DFT results

## GeSi5C5Sn (P3m1, #156), biaxially strained by +1.6% in the (0001) plane
PBEsol results
lowest optical phonon frequency at Γ (imaginary shown as negative): 70.58 1/cm

## Ba2PtAu (Amm2, #38), under an applied pressure of 6 GPa
HSE12s results
lowest optical phonon frequency at Γ (imaginary shown as negative): 57.25 1/cm